Compound; Space group; System; Method; Remark; Result
Ca3Nb2O8; R-3m; -; SevenNet-0 (machine-learned potential); -; "elastic constant C11 104.4 GPa; elastic constant C12 57.81 GPa; elastic constant C13 72.49 GPa; elastic constant C33 213.2 GPa; elastic constant C44 -77.60 GPa"
Mn4Co3Ni; I4/mmm; -; MEAM (force field); -; "elastic constant C11 272.1 GPa; elastic constant C12 69.61 GPa; elastic constant C13 167.1 GPa; elastic constant C33 186.7 GPa; elastic constant C44 92.88 GPa"
CuSi2; Fm-3m; -; PET-OMat-S (machine-learned potential); -; "elastic constant C11 126.6 GPa; elastic constant C12 110.1 GPa; elastic constant C44 -28.24 GPa"
Zr4PdNi; I422; -; EAM (force field); -; "elastic constant C11 128.4 GPa; elastic constant C12 130.2 GPa; elastic constant C13 102.2 GPa; elastic constant C33 160.3 GPa; elastic constant C44 38.16 GPa"
Ta12Cu3Ni; I4/mmm; -; GGA-PBEsol; doubtful: the cell is unstable against strain in DFT; "elastic constant C11 313.7 GPa; elastic constant C12 162.4 GPa; elastic constant C13 141.8 GPa; elastic constant C33 324.4 GPa; elastic constant C44 67.67 GPa"
Co5PdMn2; R3m; -; SevenNet-l3i5 (machine-learned potential); -; "elastic constant C11 372.0 GPa; elastic constant C12 246.7 GPa; elastic constant C13 83.28 GPa; elastic constant C33 346.6 GPa; elastic constant C44 -52.00 GPa"
Au2Sb3; P63/mmc; -; PET-OMat-S (machine-learned potential); -; "elastic constant C11 84.72 GPa; elastic constant C12 71.89 GPa; elastic constant C13 74.27 GPa; elastic constant C33 70.04 GPa; elastic constant C44 3.53 GPa"
La2Pd4GaAl3; P-4m2; -; r2SCAN meta-GGA; -; "elastic constant C11 155.1 GPa; elastic constant C12 60.55 GPa; elastic constant C13 92.05 GPa; elastic constant C33 134.8 GPa; elastic constant C44 21.82 GPa"
ZnAl2C; R-3m; -; MACE-MPA-0 (machine-learned potential); doubtful: the cell is unstable against strain in DFT; "elastic constant C11 150.5 GPa; elastic constant C12 28.88 GPa; elastic constant C13 2.89 GPa; elastic constant C33 223.9 GPa; elastic constant C44 -25.26 GPa"
fcc W; -; -; vdW-DF-cx; doubtful: the cell is unstable against strain in DFT; "elastic constant C11 82.51 GPa; elastic constant C12 428.2 GPa; elastic constant C44 -139.9 GPa"
Co2Pd2Ni; I4mm; -; GGA-PBEsol; -; "elastic constant C11 373.7 GPa; elastic constant C12 109.5 GPa; elastic constant C13 180.3 GPa; elastic constant C33 285.3 GPa; elastic constant C44 119.8 GPa; Poisson's ratio (Hill average) 0.318"
CdPb3Se4; I-42m; -; MACE-MPA-0 (machine-learned potential); -; "elastic constant C11 38.89 GPa; elastic constant C12 31.56 GPa; elastic constant C13 31.15 GPa; elastic constant C33 38.51 GPa; elastic constant C44 -3.98 GPa"
NiHgC6N6; Fm-3m; -; MACE-MPA-0 (machine-learned potential); -; "elastic constant C11 8.46 GPa; elastic constant C12 31.75 GPa; elastic constant C44 -0.62 GPa"
Zr8Pt; I4/mmm; -; PET-MAD-S 1.6 (machine-learned potential); -; "elastic constant C11 -4.76 GPa; elastic constant C12 179.1 GPa; elastic constant C13 75.10 GPa; elastic constant C33 113.1 GPa; elastic constant C44 39.97 GPa"
Na2TlSbO4; I-42m; -; GGA-PBEsol; doubtful: the cell is unstable against strain in DFT; "elastic constant C11 90.62 GPa; elastic constant C12 32.86 GPa; elastic constant C13 34.70 GPa; elastic constant C33 35.96 GPa; elastic constant C44 -25.20 GPa"
Ta2Co2AlAs; I-42d; -; SevenNet-0 (machine-learned potential); -; "elastic constant C11 208.5 GPa; elastic constant C12 136.0 GPa; elastic constant C13 143.1 GPa; elastic constant C33 197.3 GPa; elastic constant C44 -0.51 GPa"
CsClF2; P63/mmc; -; r2SCAN meta-GGA; -; "elastic constant C11 22.75 GPa; elastic constant C12 14.48 GPa; elastic constant C13 10.47 GPa; elastic constant C33 11.06 GPa; elastic constant C44 -1.26 GPa"
Sc5Ag4Si; P4/mmm; -; HSE06 hybrid DFT; -; "elastic constant C11 91.33 GPa; elastic constant C12 97.50 GPa; elastic constant C13 71.44 GPa; elastic constant C33 114.9 GPa; elastic constant C44 37.62 GPa"
Ti3S; P6322; in the Zr3S lattice; GGA-PBEsol; -; "elastic constant C11 -58.59 GPa; elastic constant C12 112.2 GPa; elastic constant C13 13.35 GPa; elastic constant C33 52.25 GPa; elastic constant C44 21.01 GPa"
bcc In; -; -; PET-OMat-S (machine-learned potential); -; "elastic constant C11 43.32 GPa; elastic constant C12 35.22 GPa; elastic constant C44 -0.10 GPa"
TeF6; Im-3m; under 6 GPa pressure; PET-OMat-S+D3(BJ) (machine-learned potential); -; "elastic constant C11 151.3 GPa; elastic constant C12 13.42 GPa; elastic constant C44 -6.34 GPa"
LaN2; Fm-3m; -; AM05; doubtful: the cell is unstable against strain in DFT; "elastic constant C11 18.28 GPa; elastic constant C12 148.2 GPa; elastic constant C44 32.92 GPa"
Zr2TiZn3; P4/mmm; -; SevenNet-l3i5 (machine-learned potential); doubtful: it relaxed to a cell whose proportions differ from the given one's by over 8%; "elastic constant C11 95.75 GPa; elastic constant C12 108.5 GPa; elastic constant C13 105.6 GPa; elastic constant C33 122.0 GPa; elastic constant C44 60.49 GPa"
Ni11Si5; Pm-3m; -; MACE-MPA-0 (machine-learned potential); -; "elastic constant C11 189.8 GPa; elastic constant C12 207.9 GPa; elastic constant C44 113.4 GPa"